DFT results

Within r²SCAN, an In atom (bonded to 4 O; 2.13 Å from the defect) at an O vacancy holding one H (charge +1; as H on metal; the missing O was bonded to 2 In and 1 Ga; nearest metals Ga at 1.7 Å, In at 2.1 Å, Zn at 3.3 Å, In at 3.4 Å and In at 3.6 Å) in low-density a-InGaZnO4 model with ρ = 4.75 g·cm⁻³ (remark: such values missed their lab check, which had only other elements; a learned potential made the glass; includes a lasting rearrangement of the glass; the sign means little, as η is near 1) is found to have a ¹¹⁵In quadrupolar coupling constant C_Q of -381 MHz and a quadrupolar asymmetry parameter η_Q of 0.93.